Computed values

We ran DD-RSH-CAM on C<sub>6</sub>H<sub>6</sub>Cl<sub>6</sub>FeO<sub>9</sub>Ru<sub>2</sub> in P-1 (at a pressure of 1.5 GPa) and found that its net spin moment is 0.13 μB per atom.

We ran non-SCC DFTB (tight binding) on orthorhombic tridymite (SiO<sub>2</sub>) in C222<sub>1</sub> (uniaxial [100] strain of -1%) and found that its E(ε) − E(0) is 0.193 meV per atom and its uniaxial normal stress (compression negative) is -0.443 GPa.

When Nb2TaSiGe5 in C2 (-1.2% biaxial strain in the (001) plane) is calculated with PET-OMat-S (machine-learned potential), the E(ε) − E(0) is 4.041 meV per atom and the ⟨σ<sub>∥</sub>⟩ (tension positive) is -3.387 GPa.

When rhodochrosite (manganous carbonate) (ε = +2% along [0001], all other strain components zero) is calculated with r2SCAN, the net spin moment is 0.00 μB per atom.

We ran HISS on Ca<sub>4</sub>SbBr<sub>5</sub> in C2/m (uniaxial [010] strain of -1.5%) and found that its average electron effective mass is 0.45 mₑ.

We ran B3LYP on PbHgZnSe3 in P3m1 and found that its calculated bandgap energy is 1.61 eV.

We ran r²SCAN+SOC on Y<sub>4</sub>ZrN<sub>5</sub> in I4/m and found that its volume per atom is 14.0 Å³ per atom.

We ran r²SCAN+rVV10 on Mg<sub>2</sub>Be<sub>3</sub>SSe<sub>4</sub> in R3m and found that its calculated minimum direct band gap is 3.257 eV.

When RbNiO6I in P312 (at 3 GPa) is calculated with LDA, the volume per atom is 14.3 Å³ per atom.

We ran HISS on Nb<sub>3</sub>Mo<sub>3</sub>GaGe in R3 and found that its electronic density of states near the Fermi level (within about 0.2 eV) is 0.285 states/eV per atom.

We ran PBEsol on In2BAl5N8 in Cm and found that its lowest zone-center optical phonon frequency (negative if imaginary) is -307.8 1/cm, its one-third of the trace of the high-frequency dielectric tensor is 5.528 and its polarization-averaged long-wavelength refractive index is 2.351.

When BaAu<sub>2</sub>GeS<sub>2</sub>Se<sub>2</sub> in P2<sub>1</sub>2<sub>1</sub>2 (same cell size and shape as SrAu<sub>2</sub>GeS<sub>2</sub>Se<sub>2</sub>) is calculated with HSE06, the average nearest-neighbor distance ⟨d<sub>NN</sub>⟩ is 2.405 Å and the mean bond length between the Ba site and its 6 nearest neighbours is 3.305 Å.

We ran PBEsol on MnFe2PdNi2 in P4mm and found that its formation energy per atom is 0.02 eV/atom.

We ran SevenNet-l3i5 (machine-learned potential) on FeRu<sub>5</sub>Sn<sub>6</sub> in C2/m and found that its volume per atom is 19.6 Å³ per atom.

We ran PBEsol on SrZrSe<sub>3</sub> in Pnma (uniaxial [001] strain of +0.5%) and found that its E(ε) − E(0) is 0.115 meV per atom and its uniaxial normal stress (compression negative) is 0.311 GPa.

We ran r2SCAN on Zr<sub>2</sub>TiV<sub>6</sub>Mn<sub>3</sub> in Immm (uniaxial [001] strain of +0.5%) and found that its electronic density of states near the Fermi level (within about 0.4 eV) is 0.999 states/eV per atom, its E(ε) − E(0) is 0.268 meV per atom and its uniaxial normal stress (compression negative) is 1.068 GPa.

We ran r2SCAN on SrAuP in I-4m2 and found that its formation energy per atom is -0.96 eV/atom.

When Nb<sub>10</sub>Pb<sub>7</sub> in P-31m is calculated with PBEsol, the electronic density of states near the Fermi level (within about 0.4 eV) is 0.662 states/eV per atom, the polycrystalline shear modulus in the Voigt-Reuss-Hill approximation is 45.75 GPa, the Young's modulus (Voigt–Reuss–Hill average) is 121.3 GPa, the C11 is 191.1 GPa, the C12 is 107.9 GPa and the C13 is 85.65 GPa.

When Ca<sub>2</sub>YSe<sub>3</sub> in P-3m1 is calculated with MACE-MPA-0 (machine-learned potential), the K<sub>0</sub> is 56 GPa.

When ordered Si<sub>0.5</sub>Ge<sub>0.25</sub>Sn<sub>0.25</sub> in P2/m is calculated with LDA, the volume per atom is 23.4 Å³ per atom.

When ordered Ti<sub>2</sub>GaSn<sub>2.5</sub>Ge<sub>0.5</sub> in Cm is calculated with r2SCAN, the electronic density of states near the Fermi level (within about 0.4 eV) is 0.410 states/eV per atom.

When ordered Mg<sub>0.5</sub>Cd<sub>0.5</sub>S<sub>0.5</sub>Se<sub>0.5</sub> in R3m (uniaxial [0001] strain of +0.75%) is calculated with PBEsol, the E(ε) − E(0) is 0.280 meV per atom and the uniaxial normal stress (compression negative) is 0.475 GPa.

We ran HSE06 on Fe2Te in Cmcm (on the lattice of Ni2Te) and found that its net spin moment is 1.91 μB per atom.

We ran r2SCAN on Pt<sub>5</sub>Ag<sub>4</sub> in I4/m and found that its formation energy per atom is -0.01 eV/atom.